DFT results

## monoclinic Ta2PSbS2 (Cm)
MS2 results
theoretical band gap: 0.00 eV

## tetragonal SrMg2N2 (P4mm), -1% axial strain in the [100] direction
AM05 results
theoretical band gap: 1.19 eV

## tetragonal Ti2AgCu (P4mm)
EAM (force field) results
remark: doubtful: it relaxed to a cell whose proportions differ from the given one's by over 8%
lowest optical phonon at the zone centre (negative if imaginary): 128.7 cm⁻¹

## ThMoB4 (Cmmm)
DFT-r2SCAN results
density of states within about 0.4 eV of the Fermi level: 0.330 states/eV per atom
shear modulus (Hill average): 193.0 GPa
Young's modulus (Hill average): 450.3 GPa
Poisson's ratio (Hill average): 0.166
longitudinal speed of sound in a polycrystal: 7.308 km/s
transverse speed of sound in a polycrystal: 4.623 km/s

## rhombohedral In3AlP2Sb2 (R3m)
SevenNet-l3i5+D3(BJ) (machine-learned potential) results
volume: 28.4 Å³/atom

## tetragonal SnSi3 (P-4m2), (001) plane strained biaxially by +3%, remaining dimensions unchanged
DFT (LDA) results
energy relative to the unstrained cell: 21.35 meV/atom
mean in-plane stress, positive in tension: 4.785 GPa

## rhombohedral Hg3ZnSeTe3 (R3m)
DFT-PBE results
density: 7.017 g/cm³
mean distance to the nearest neighbour: 2.732 Å
lattice constant a: 4.556 Å
lattice constant c: 44.59 Å
mean distance from the Hg site to its 4 nearest neighbours: 2.828 Å

## monoclinic Cu3In2AlO6 (C2/m), (010) biaxial strain, ε = +1.5%
DFT-PBEsol results
lattice constant a: 15.11 Å
lattice constant b: 3.085 Å
lattice constant c: 6.852 Å
density: 5.974 g/cm³
mean distance to the nearest neighbour: 1.925 Å
shortest distance from In to its first shell of neighbours: 2.164 Å

## trigonal NbMoN2 (P-3m1), at 5 GPa
DFT-r2SCAN results
density of states within about 0.2 eV of the Fermi level: 0.386 states/eV per atom
mean Fermi velocity: 6.219 10⁵ m/s

## monoclinic Zn2SnGeO6 (C2/m)
HSE06@PBE results
theoretical smallest direct gap: 3.341 eV

## monoclinic InAlGa2O6 (Cm), +2.4% axial strain in the [100] direction
DFT-r2SCAN results
theoretical smallest direct gap: 2.837 eV

## hexagonal Li2ZnVO4 (P-6m2)
DFT-PBE results
lattice constant a: 3.397 Å
lattice constant c: 8.326 Å
density: 3.875 g/cm³
mean distance to the nearest neighbour: 1.907 Å

## monoclinic InAl3O6 (Pm)
DFT (LDA) results
remark: doubtful: it includes the strain energy of another functional's geometry
formation energy: -2.73 eV/atom

## orthorhombic KYSn2O6 (Amm2), Amm2 symmetry before relaxation
DFT-PBEsol results
formation energy: -2.15 eV/atom

## Co3O4 (Fd-3m), +5.4% shear strain between [001] and [110]
DFT-PBE results
largest spin moment on one atom: 2.161 μB
energy relative to the unstrained cell: 7.769 meV/atom
shear stress: 4.849 GPa
experiment: Co3O4 (spinel, Fd-3m): ordered moment = 3.26 μB (for Co, 4.2 K, Co2+ on tetrahedral A sites)

## monoclinic NbV3O8 (C2/m)
DFT-PBEsol results
volume: 10.2 Å³/atom

## NaLi5As2 (P3m1)
PET-OMat-S+D3(BJ) (machine-learned potential) results
formation energy: -0.69 eV/atom

## cubic ScTi3N4 (Pm-3m), (001) biaxial strain, ε = -2%
GFN1-xTB (tight binding) results
volume: 9.1 Å³/atom

## orthorhombic La2CoNi2 (Cmce)
DFT-PBE results
lattice constant a: 4.896 Å
lattice constant b: 9.834 Å
lattice constant c: 7.890 Å

## trigonal Ge7Si (P3m1), (0001) biaxial strain, ε = +3%
DFT-PBE results
theoretical band gap: 0.00 eV

## tetragonal Co2Cu (I4/mcm)
DFT-PBE results
formation energy: 0.40 eV/atom

## rock-salt SrS (Fm-3m), +3% uniaxial strain along [001], other dimensions held
PET-MAD-S 1.6 (machine-learned potential) results
lowest optical phonon at the zone centre (negative if imaginary): 148.4 cm⁻¹

## hexagonal HfZr5N6 (P-6m2)
DFT-PBE results
formation energy: -1.91 eV/atom

## inverse Heusler Mn2CoAl (F-43m)
DFT-r2SCAN results
largest spin moment on one atom: 3.538 μB

## tetragonal Ba3HfTi2O9 (P4mm), -3% axial strain in the [001] direction
r2SCAN+rVV10 results
energy relative to the unstrained cell: 12.01 meV/atom
uniaxial stress, positive in tension: -10.06 GPa

## orthorhombic Ti2N2O (Cmc2_1)
PBE+rVV10L results
formation energy: -1.86 eV/atom

## trigonal Hf3Ti3Al6C10 (P3m1), at 10 GPa
DFT-PBE results
density of states within about 0.4 eV of the Fermi level: 0.113 states/eV per atom

## trigonal KAlMo2O8 (P-3m1), at 4.5 GPa
DFT-PBEsol results
volume: 14.3 Å³/atom

## HfTiO4 (C2/m), -2.4% biaxial strain in the (001) plane
DFT-PBEsol results
lattice constant a: 10.49 Å
lattice constant b: 3.785 Å
lattice constant c: 7.807 Å
density: 6.558 g/cm³
mean distance to the nearest neighbour: 1.953 Å
shortest distance from Hf to its first shell of neighbours: 1.980 Å
experiment: unstrained HfTiO4 (Pbcn): density = 7.21 g/cm³

## In4B2P3Sb3 (P3m1)
DFT-PBEsol results
theoretical band gap: 0.00 eV

## monoclinic NaHS (P2_1/m)
DFT (LDA) results
theoretical band gap: 2.96 eV

## ZnS (F-43m), on the lattice of ZnSe
PBE+D3(BJ) results
bulk modulus: 36 GPa
experiment: unstrained ZnS (zincblende, F-43m): bulk modulus = 77.6 GPa